First-principles data

HSE06 on r2SCAN geometries gives an In atom (bonded to 6 O; 3.67 Å from the defect) at an O vacancy holding one H (charge +1; as H on metal; the missing O was bonded to 1 In, 1 Ga and 1 Zn; nearest metals Ga at 1.7 Å, Zn at 2.1 Å, In at 2.1 Å, In at 3.6 Å and In at 3.8 Å) in amorphous In-Ga-Zn-O (In:Ga:Zn = 2:1:1) (remark: such values missed their lab check, which had only other elements; a learned potential made the glass) an indium-115 quadrupolar coupling C_Q of -117 MHz.
r²SCAN predicts that an In atom (bonded to 5 O; 3.02 Å from the defect) at an O vacancy holding two H (charge +2; as one H on metal and a hydroxyl; the missing O was bonded to 4 In; nearest metals In at 2.0 Å, In at 2.2 Å, In at 2.3 Å, In at 2.5 Å and Ga at 3.5 Å) in amorphous In-Ga-Zn-O (In:Ga:Zn = 3:1:2) (remark: such values missed their lab check, which had only other elements; a learned potential made the glass; includes a lasting rearrangement of the glass; the sign means little, as η is near 1) has an indium-115 quadrupolar coupling C_Q of 135 MHz and a quadrupolar asymmetry of 0.95.
HSE06 on r2SCAN geometries gives an In atom (bonded to 6 O; 3.95 Å from the defect) at interstitial H (charge -1; as H on metal; nearest metals In at 1.8 Å, Zn at 2.1 Å, In at 2.6 Å, Zn at 2.8 Å and In at 3.0 Å) in amorphous In-Ga-Zn-O (In:Ga:Zn = 4:1:1) (remark: such values missed their lab check, which had only other elements; a learned potential made the glass; usually not the lowest form at this charge) an indium-115 quadrupolar coupling C_Q of 163 MHz.
r²SCAN predicts that an In atom (bonded to 6 O; 3.44 Å from the defect) at interstitial H (charge +1; as a hydroxyl; nearest metals Zn at 2.4 Å, Zn at 2.4 Å, Zn at 2.5 Å, Zn at 2.7 Å and Zn at 2.8 Å) in amorphous In-Ga-Zn oxide (In:Ga:Zn = 1:1:4) (remark: such values missed their lab check, which had only other elements; a learned potential made the glass) has an indium-115 quadrupolar coupling C_Q of 153 MHz and a quadrupolar asymmetry of 0.33.
LAK on r2SCAN geometries gives an In atom (bonded to 5 O; 2.54 Å from the defect) at interstitial H (charge +1; as a hydroxyl; nearest metals In at 2.5 Å, Zn at 2.6 Å, Zn at 2.8 Å, Ga at 2.9 Å and Zn at 3.2 Å) in amorphous InGaZnO4 with a low mass density of 5.53 g cm⁻³ (remark: such values missed their lab check, which had only other elements; a learned potential made the glass) an indium-115 quadrupolar coupling C_Q of -177 MHz.
LAK on r2SCAN geometries gives an In atom (bonded to 6 O at 2.12 to 2.35 Å) in amorphous In-Ga-Zn oxide (In:Ga:Zn = 3:1:1) (defect-free, quenched sample 1) (remark: such values missed their lab check, which had only other elements; a learned potential made the glass) an indium-115 quadrupolar coupling C_Q of -116 MHz.
HSE06 on r2SCAN geometries predicts that an In atom (bonded to 5 O; 3.96 Å from the defect) at interstitial H (charge -1; as a hydroxyl; nearest metals In at 2.4 Å, Ga at 2.5 Å, In at 2.5 Å, In at 2.7 Å and Ga at 3.0 Å) in amorphous In-Ga oxide (In:Ga = 1:1) (remark: such values missed their lab check, which had only other elements; a learned potential made the glass; metals trap two of the electrons, and in HSE06 such forms are almost never as stable as charge +1; includes a lasting rearrangement of the glass) has an indium-115 quadrupolar coupling C_Q of -373 MHz.
r²SCAN predicts that an In atom (bonded to 6 O; 3.74 Å from the defect) at an O vacancy holding two H (charge 0; as two H on metals; the missing O was bonded to 1 In and 3 Zn; nearest metals Zn at 1.8 Å, In at 2.1 Å, Zn at 2.1 Å, Zn at 2.6 Å and Zn at 3.5 Å) in amorphous In-Ga-Zn-O (In:Ga:Zn = 1:1:2) (remark: such values missed their lab check, which had only other elements; a learned potential made the glass) has an indium-115 quadrupolar coupling C_Q of -336 MHz and a quadrupolar asymmetry of 0.80.